Mg4TeSe3 (Pmn21) by r2SCAN+rVV10 -> magnetic moment 0.00 μB per atom
Ba3V2O7 (I4/mmm) by r2SCAN+U -> magnetic moment 0.00 μB per atom
C5H11PN2F4 (P-1) by r2SCAN+rVV10 -> magnetic moment 0.00 μB per atom
Ca2Mn3O8 (C2/m) by r2SCAN+U (remark: the magnetic order is undecided) -> magnetic moment 0.69 μB per atom
LiGaSi (F-43m) by DFT (r2SCAN) -> magnetic moment 0.00 μB per atom
Nd2Fe15Al2 (R-3m) by DFT (r2SCAN) (remark: 4f moments left out) -> magnetic moment 1.95 μB per atom
NaLiFe2Sn4O12 (C2) by hybrid DFT (HSE06) -> magnetic moment 0.00 μB per atom
Li4Al3Cr3Sb2O16 (Cm) by r2SCAN+U -> magnetic moment 0.00 μB per atom